Calculated properties

Calculations on Zr on Y's site in cubic Y2O3 (Ia-3) (on the Y site with 6 O neighbours at a mean 2.28 Å, net spin 0 μB at charge +1 and 1 μB at charge 0, in a metastable form at charge +1) with HISS (remark: the host also self-traps holes; such values missed their lab check) yield a vertical emission energy for radiative hole capture at charge state 0 of 4.50 eV.
With hybrid DFT (HSE06), we obtain for Ge on Si's site next to P on Si's site in beta-Si3N4 (P63/m) (net spin 1 μB at charge 0 and 0 μB at charge -1, in a metastable form at charge -1) (remark: one charge is never the lowest (negative U); such energies were too low in their lab check) a vertical emission energy for radiative capture of an electron by the defect in charge state 0 of 0.15 eV, a vertical photoionisation energy for electron release from charge state -1 of 3.18 eV, a vertical emission energy for radiative hole capture at charge state -1 of 2.59 eV and an E_abs for hole photoemission to the valence band from q = 0 (vertical) of 5.61 eV.
With DFT (r2SCAN), we obtain for C incorporated on the O sublattice (C_{O}) in ordered Hf0.5Zr0.5O2 (Pc) (2Hf+2Zr-coordinated O site (mean 2.19 Å), net spin polarization 0 μB in the +2 charge state and 1 μB in the +1 charge state, +1 state taken in its metastable configuration) (remark: it has rearranged away from the named sites; one charge is never the lowest (negative U); the host also self-traps holes; such energies were too low in their lab check) a vertical emission energy for radiative hole capture at charge state +1 of 2.56 eV.
With DD-r2SCAN, we obtain for C incorporated on the O sublattice (C_{O}) in hexagonal lanthanum oxide (P-3m1) (N↑ − N↓ equivalent to 1 μB at q = +5 and 0 μB at q = +4, higher-lying local minimum at q = +4) (remark: one charge is never the lowest (negative U); an unsure charge correction; the host also self-traps holes; such values missed their lab check) a vertical emission energy for radiative hole capture at charge state +4 of 1.29 eV and an E_abs for hole photoemission to the valence band from q = +5 (vertical) of 4.52 eV.
Calculations on a Ti–N defect pair (Ti_{Hf}–N_{i}) in monoclinic hafnium oxide (M_tot = 1 μ_B at q = +2, M_tot = 0 μ_B at q = +1) with HISS (remark: a lower electronic state was found; such values missed their lab check) yield a vertical emission energy for radiative capture of an electron by the defect in charge state +2 of 1.61 eV and a vertical photoionisation energy for electron release from charge state +1 of 6.08 eV.
With hybrid DFT (HSE06), we obtain for substitutional In (In_{C}) in carbon (Fd-3m) (M_tot = 1 μ_B at q = 0, M_tot = 0 μ_B at q = -1) (remark: such energies were too low in their lab check) a vertical emission energy for radiative capture of an electron by the defect in charge state 0 of 3.49 eV, a vertical photoionisation energy for electron release from charge state -1 of 3.84 eV, a vertical emission energy for radiative hole capture at charge state -1 of 1.45 eV and an E_abs for hole photoemission to the valence band from q = 0 (vertical) of 1.81 eV.
Calculations on a B–vacancy defect pair (B_{C}–Va_{Si}) in 4H-silicon carbide (Si on h and C on k, m = 1 μB at charge 0, m = 2 μB at charge -1, q = 0 in a metastable configuration) with DD-r2SCAN (remark: the same atoms are lower as another defect; may be a broken-symmetry spin state; such values missed their lab check) yield a vertical emission energy for radiative capture of an electron by the defect in charge state 0 of 1.96 eV, a vertical photoionisation energy for electron release from charge state -1 of 2.53 eV, a vertical emission energy for radiative hole capture at charge state -1 of 0.98 eV and an E_abs for hole photoemission to the valence band from q = 0 (vertical) of 1.54 eV.
With DD-r2SCAN, we obtain for Pb incorporated on the Ga sublattice (Pb_{Ga}) in β-gallium oxide (C2/m) (Ga site in a shell of 6 O, mean radius 2.00 Å, charge states 0 and -1 with net moments of 1 μB and 0 μB respectively) (remark: one charge is never the lowest (negative U); such values missed their lab check) a vertical emission energy for radiative capture of an electron by the defect in charge state 0 of 0.38 eV and a vertical photoionisation energy for electron release from charge state -1 of 2.67 eV.
Calculations on a C–H defect pair (C_{Si}–H_{i}) in alpha-quartz silica (N↑ − N↓ equivalent to 0 μB at q = +1 and 1 μB at q = 0, higher-lying local minimum at q = 0) with DFT (r2SCAN) (remark: one charge is never the lowest (negative U); such energies were too low in their lab check) yield a vertical emission energy for radiative capture of an electron by the defect in charge state +1 of 0.43 eV, a vertical photoionisation energy for electron release from charge state 0 of 5.05 eV, a vertical emission energy for radiative hole capture at charge state 0 of 1.56 eV and an E_abs for hole photoemission to the valence band from q = +1 (vertical) of 6.18 eV.
Calculations on a Ga–vacancy defect pair (Ga_{In}–Va_{In}) in cubic indium oxide (In sites: CN = 6 to O, d_avg = 2.19 Å, and CN = 6 to O, d_avg = 2.19 Å, M = 2 μB (q = +1), 1 μB (q = 0)) with DD-r2SCAN (remark: the same atoms are lower as another defect; the host also self-traps holes; such values missed their lab check) yield a vertical emission energy for radiative hole capture at charge state 0 of 0.34 eV and an E_abs for hole photoemission to the valence band from q = +1 (vertical) of 2.59 eV.
With DD-r2SCAN, we obtain for Hf on Al's site next to interstitial H in α-Al2O3 (R-3c) (net spin 0 μB at charge +2 and 1 μB at charge +1, in a metastable form at charge +1) (remark: one charge is never the lowest (negative U); the pair isn't bound at some charges; such values missed their lab check) a vertical emission energy for radiative capture of an electron by the defect in charge state +2 of 1.27 eV, a vertical photoionisation energy for electron release from charge state +1 of 3.67 eV, a vertical emission energy for radiative hole capture at charge state +1 of 6.48 eV and an E_abs for hole photoemission to the valence band from q = +2 (vertical) of 8.88 eV.
With DFT (r2SCAN), we obtain for Ga incorporated on the Zr sublattice (Ga_{Zr}) in baddeleyite (zirconia) (M_tot = 1 μ_B at q = 0, M_tot = 0 μ_B at q = -1) (remark: the same atoms are lower as another defect; such energies were too low in their lab check) a vertical emission energy for radiative capture of an electron by the defect in charge state 0 of 2.98 eV.
Calculations on Ca on Ga's site next to S on N's site in wurtzite GaN (P63mc) (net spin 1 μB at charge +1 and 0 μB at charge 0) with DD-r2SCAN (remark: such values missed their lab check) yield a vertical emission energy for radiative capture of an electron by the defect in charge state +1 of 2.46 eV, a vertical photoionisation energy for electron release from charge state 0 of 3.66 eV and an E_abs for hole photoemission to the valence band from q = +1 (vertical) of 1.23 eV.
Calculations on a Ge–Cu defect pair (Ge_{Si}–Cu_{i}) in silicon-I (M_tot = 0 μ_B at q = +1, M_tot = 1 μ_B at q = 0) with DD-r2SCAN (remark: such values missed their lab check) yield a vertical emission energy for radiative capture of an electron by the defect in charge state +1 of 0.17 eV, a vertical photoionisation energy for electron release from charge state 0 of 0.19 eV, a vertical emission energy for radiative hole capture at charge state 0 of 0.96 eV and an E_abs for hole photoemission to the valence band from q = +1 (vertical) of 0.98 eV.
With hybrid DFT (HSE06), we obtain for Si on As's site next to a vacancy of As in zinc-blende GaAs (F-43m) (net spin 0 μB at charge +2 and 1 μB at charge +1) (remark: one charge is never the lowest (negative U); such energies were too low in their lab check) a vertical emission energy for radiative capture of an electron by the defect in charge state +2 of 0.55 eV and an E_abs for hole photoemission to the valence band from q = +2 (vertical) of 0.80 eV.
Calculations on Ti incorporated on the B sublattice (Ti_{B}) in boron nitride (F-43m) (M_tot = 0 μ_B at q = +1, M_tot = 1 μ_B at q = 0) with hybrid DFT (HSE06) (remark: such energies were too low in their lab check) yield a vertical emission energy for radiative capture of an electron by the defect in charge state +1 of 2.01 eV, a vertical photoionisation energy for electron release from charge state 0 of 3.05 eV, a vertical emission energy for radiative hole capture at charge state 0 of 2.74 eV and an E_abs for hole photoemission to the valence band from q = +1 (vertical) of 3.78 eV.